First-principles data

| compound | case | method | remark | result |
|---|---|---|---|---|
| (100)-oriented Si0.5Ge0.5 with a 2×1 surface whose dimer atoms each carry one H | etch step (*Si)SiF3 + HF(g) + H2O(g) → *SiH + H2O(g) + SiF4(g) (HF breaking the last Si-Si back bond, with H2O as the proton's relay; once the site has reacted with 2 HF), at the Si initially coordinated to three F (1.58, 1.59, 1.59 Å) and one Si (2.33 Å), cleavage of its 2.33 Å bond, 1.22 nm² surface cell | r2SCAN+rVV10 | one random arrangement of the alloy | zero-point correction to the co-adsorption energy of both molecules before reaction 0.15 eV |
| α-quartz SiO2(0001) surface with 9.7 F atoms/nm² | etch step (*O)SiF3 + HF(g) + HF(g) → *OH + HF(g) + SiF4(g) (HF breaking the last Si-O back bond, with a second HF as the proton's relay; once the site has reacted with 1 HF), 1.44 nm² supercell | r2SCAN+rVV10 | a lower adsorbed state, with the proton already passed, may exist | zero-point correction to the co-adsorption energy of both molecules before reaction 0.14 eV |
| β-Si3N4(0001) surface with 6.0 NH2 and 6.0 NH groups per nm² | etch step (*N)2(*NH)Si(NH2) + HF(g) + NH3(g) → (*N)2(*NH)SiF + NH3(g) + NH3(g) (HF replacing NH2, with NH3 as the proton's relay), surface unit cell of 1.50 nm² | r2SCAN+rVV10 | - | zero-point correction to the co-adsorption energy of both molecules before reaction 0.17 eV; zero-point correction to the reaction energy (from the separated reactants to the separated products) 0.03 eV |